Simulation summary

Calculations on the band of the bend of NH bonded to two Si (the lower in wavenumber of 2 such; one mode per cell) at the reacting site before the step N-H* + Hf(NMe2)4 → N-Hf(NMe2)3* + HNMe2 on amorphous Si3N4 with 4.3 NH2 and 4.3 NH per nm² (1.2 nm² cell) with rev-vdW-DF2 (remark: not checked against measurements; one small patch, and a learned potential made the glass) yield an infrared intensity (per cell, field normal to the surface) of 2.3 km/mol.
With r2SCAN+rVV10, we obtain for the band of the Si-O stretch of OH bonded to Si (mixed with the bend of OH bonded to Si; motion of the slab's own bonds; the highest in wavenumber of 3 such; one mode per cell) at the reacting site after the step O-HfBr3* + H → O-HfBr2* + HBr (earlier: HfBr4 binds at O-H and loses Br as HBr) on hydroxylated α-cristobalite SiO2(101) (single silanols, 4.9 OH/nm²) (in-plane cell area of 1.6 nm²) (remark: not checked against measurements; the product may have lower forms) an infrared intensity (per cell, field normal to the surface) of 7.5 km/mol.
Calculations on the band of the rock of SiH3 bonded to Si (2 modes per cell) at the reacting site after the step Si2H6(g) → Si2H5* + H* (at two neighbouring top atoms (bare Si and bare Si)) on Si(111) surface with all other sites capped by H (in-plane cell area of 1.2 nm²) with rev-vdW-DF2 (remark: not checked against measurements; the product may have lower forms) yield an infrared intensity (per cell, field normal to the surface) of 13 km/mol.
Calculations on the band of the symmetric Si-O stretch of O bonded to C and Si (the lower in wavenumber of 2 such; one mode per cell) at the reacting site after the step O-H* + SiPh(OMe)3 → O-SiPh(OMe)2* + MeOH on hydroxylated α-Al2O3(0001) slab bearing 15.3 bridging OH per square nanometer of surface (in-plane cell area of 1.4 nm²) with DFT (PBEsol) (remark: not checked against measurements; the product may have lower forms) yield an infrared intensity (per cell, field normal to the surface) of 0.6 km/mol.
Calculations on the band of the skeletal bend at CH bonded to two C and Pt (mixed with the skeletal bend at Pt bonded to eight C; bend of CH bonded to two C and Pt; one mode per cell) at the reacting site after the step Pt(MeCp)Me3 → C9H15Pt* + H* (Pt(MeCp)Me3 dissociates at a C-H bond of the ring's methyl) on bare Ir(111) (1.0 nm² cell) with DFT (PBEsol) (remark: not checked against measurements; the product may have lower forms) yield an infrared intensity (per cell, field normal to the surface) of 0.0 km/mol.
Calculations on the band of the torsion of OH bonded to Ga (one mode per cell) at the reacting site before the step O-H* + O-AlMe2* → (O)2AlMe* + CH4 (earlier: AlMe3 monomer binds at O-H and loses Me as CH4) on amorphous InGaZnO4 with 6.9 OH per nm² (1.2 nm² cell) with rev-vdW-DF2 (remark: not checked against measurements; one small patch, and a learned potential made the glass) yield an infrared intensity (per cell, field normal to the surface) of 10 km/mol.
Calculations on the band of the bend of OH bonded to two Hf (the 3rd highest in wavenumber of 5 such; one mode per cell) at the reacting site before the step O-HfCl3* + H2O → O-HfCl2(OH)* + HCl (earlier: HfCl4 binds at O-H and loses Cl as HCl) on amorphous HfO2 with 6.7 OH per nm² (1.2 nm² cell) with DFT (PBEsol) (remark: not checked against measurements; one small patch, and a learned potential made the glass; rough, from few k-points) yield an infrared intensity (per cell, summed over both in-plane directions) of 21 km/mol.
With rev-vdW-DF2, we obtain for the band of the S-H stretch of hydrogen-bonded SH2 bonded to Zn (the higher in wavenumber of 2 such; one mode per cell) on mixed adlayer of H2S, SH and H on sphalerite-structure ZnS(110), formed by adsorbing one molecule per top-layer Zn and dissociating a third of the molecules (in-plane cell area of 1.2 nm²) (remark: not checked against measurements) an infrared intensity (per cell, field normal to the surface) of 36 km/mol.
Calculations on the band of the Hf-Cl stretch of Cl bonded to Hf (one mode per cell) at the reacting site after the step HfCl4 → HfCl3* + Cl* on W(110) with O occupying threefold hollows at half-monolayer coverage, (2×1) (in-plane cell area of 1.1 nm²) with DFT (PBEsol) (remark: not checked against measurements; the product may have lower forms) yield an infrared intensity (per cell, field normal to the surface) of 44 km/mol.